{"formula": "NiY2SiO6", "sg": "R-3", "xc": "DD-r2SCANH", "theoretical E_g [eV]": 6.36}
{"formula": "Zr3PdZn2", "sg": "P4mm", "xc": "HSE06", "theoretical E_g [eV]": 0.00}
{"formula": "GaGeO3", "sg": "P-31m", "case": "-3.6% uniaxial strain along [11-20], other dimensions held", "xc": "MVS", "theoretical E_g [eV]": 4.07}
{"formula": "SrBaZnN2", "sg": "I4mm", "xc": "N12-SX", "theoretical E_g [eV]": 1.61}
{"formula": "ordered MgS0.5Se0.5", "sg": "R-3m", "case": "-3% biaxial strain in the (0001) plane", "xc": "HSE06", "theoretical E_g [eV]": 2.71}
{"formula": "calcite CaCO3", "sg": "R-3c", "xc": "LDA", "theoretical E_g [eV]": 5.00}
{"formula": "Rb2TlInO4", "sg": "P2/m", "case": "+2% biaxial strain in the (010) plane", "xc": "WC", "theoretical E_g [eV]": 1.12}
{"formula": "Mn2B2Si", "sg": "Cmmm", "xc": "r2SCAN+rVV10", "theoretical E_g [eV]": 0.00}